Simulation summary

bare CoSi2(111), ending in a Si-Co-Si trilayer, Cl atom (in AlCl2; bonded to Al; one of 2 alike) of reacted AlMeCl2 (split into AlCl2 (on Co) and CH3 (on Si)), coverage 0.91 per nm² / r2SCAN on r2SCAN+rVV10 geometries (remark: other products may be lower) / ground-state q_Bader(Cl) -0.80 e / Cl Bader charge (core-hole state, incl. hole charge) -0.04 e / screening electrons gained by the adsorbate with the core hole (Bader count, which overstates charge transfer) 0.55 / initial-state Cl 2p3/2 CLS range over like atoms (max − min) 0.32 eV
Ta2AlC (P63/mmc), chlorine at an interstitial site (Cl_i), most stable site, Cl next to 2 Ta and 3 Al / r²SCAN / net Bader charge of chlorine -1.24 e / V_Bader(Cl) 18.0 Å3
adsorbate-free W(110), Cl atom (in Cl3Ti; bonded to Ti) of the adsorbed product of the step TiCl4 → TiCl3* + Cl*, coverage 0.88 per nm² / r2SCAN on r2SCAN+rVV10 geometries (remark: the product may have lower forms) / ground-state q_Bader(Cl) -0.60 e / Cl Bader charge (core-hole state, incl. hole charge) 0.02 e / screening electrons gained by the adsorbate with the core hole (Bader count, which overstates charge transfer) 0.69
4H-SiC slab with a bare (11-20) face, Cl atom (bonded to Si of the surface) of reacted BCl3 (split into BCl2 (on C and Si) and Cl (on Si)), coverage 0.93 per nm² / r2SCAN on r2SCAN+rVV10 geometries (remark: other products may be lower) / ground-state q_Bader(Cl) -0.78 e / Cl Bader charge (core-hole state, incl. hole charge) -0.02 e / screening electrons gained by the adsorbate with the core hole (Bader count, which overstates charge transfer) 0.21
Si0.5Ge0.5(100)-(2×1) slab whose dimer atoms each carry one H, Cl atom (in BCl2; bonded to B; one of 2 alike) of the adsorbed product of the step Si-H* + BCl3 → Si-BCl2* + HCl, coverage 0.82 per nm² / r2SCAN on r2SCAN+rVV10 geometries (remark: one random arrangement of the alloy; the product may have lower forms) / ground-state q_Bader(Cl) -0.71 e / Cl Bader charge (core-hole state, incl. hole charge) 0.00 e / screening electrons gained by the adsorbate with the core hole (Bader count, which overstates charge transfer) 0.40
pristine (1-102) facet of α-phase Al2O3, Cl atom (bonded to Hf) of intact adsorbed HfCl4, coverage 0.82 per nm² / r2SCAN on r2SCAN+rVV10 geometries / ground-state q_Bader(Cl) -0.61 e / Cl Bader charge (core-hole state, incl. hole charge) 0.10 e / screening electrons gained by the adsorbate with the core hole (Bader count, which overstates charge transfer) 0.22
dimerized Si(100) (2×1) with a monolayer of Cl, one on each dimer atom, surface Cl atom (bonded to Si of the adsorbate; 0.1 Å below the adsorbate-free surface's top heavy atom) beside reacted SiCl2 (turned into Cl3Si (with Cl from the slab, on Si)), coverage 0.85 per nm² / r2SCAN on r2SCAN+rVV10 geometries (remark: other products may be lower) / ground-state q_Bader(Cl) -0.74 e / Cl Bader charge (core-hole state, incl. hole charge) -0.03 e
OH-terminated m-HfO2(-111) (terminal OH: 2.3 nm⁻², bridging OH: 2.3 nm⁻²), Cl atom (bonded to Si) of intact adsorbed SiCl2, coverage 0.76 per nm² / r2SCAN on r2SCAN+rVV10 geometries (remark: at best metastable, as a reacted form is lower) / ground-state q_Bader(Cl) -0.77 e / Cl Bader charge (core-hole state, incl. hole charge) 0.01 e / screening electrons gained by the adsorbate with the core hole (Bader count, which overstates charge transfer) 0.14
adsorbate-free Cu(111), Cl atom (bonded to 3 Cu of the surface) of the adsorbed product of the step WCl5 → WCl4* + Cl*, coverage 1.14 per nm² / r2SCAN on r2SCAN+rVV10 geometries (remark: may be in another magnetic state; the product may have lower forms) / ground-state q_Bader(Cl) -0.53 e / Cl Bader charge (core-hole state, incl. hole charge) -0.01 e / screening electrons gained by the adsorbate with the core hole (Bader count, which overstates charge transfer) 0.66
Ge(100)-(2×1), with one OH and one H on each dimer, and every OH on the same side of the row, Cl atom (bonded to Ge of the surface; accepting an H bond from O) of reacted Cl2 (split into Cl (on Ge) and Cl (with no bond to the surface)), coverage 0.78 per nm² / r2SCAN on r2SCAN+rVV10 geometries (remark: other products may be lower) / ground-state q_Bader(Cl) -0.57 e / Cl Bader charge (core-hole state, incl. hole charge) 0.06 e / screening electrons gained by the adsorbate with the core hole (Bader count, which overstates charge transfer) 0.35
additional Cl atom in a-W4N, in one cell, at the most stable site, with nearby atoms W 2.41, W 2.44, W 2.46, W 2.54, N 2.76, W 2.91, W 2.94 Å away / r²SCAN (remark: a most stable site has a host atom moved to another place, and a lower one may have been missed; a learned potential made the glass) / Bader effective charge of Cl -0.77 e / approx. partial volume V_Cl 14.2 Å3 / maximum host-atom displacement d_max (found for nitrogen) 2.85 Å
monoclinic ZrO2 (P21/c), Cl on O's site next to Si on Zr's site, charge -1, on the O site with 3 Zr at 2.05 to 2.16 Å, atom: Cl with 4 Zr at 2.55 to 3.13 Å, 1 Si at 2.68 Å and 9 O at 2.78 to 3.09 Å, part of the defect / r²SCAN / Cl Bader charge q (ground state) -0.72 e